Computed values

formula; space group; functional; ΔEf [eV atom⁻¹]
ordered In0.8Ga0.2P; Imm2, no. 44; DFT (LDA); -0.3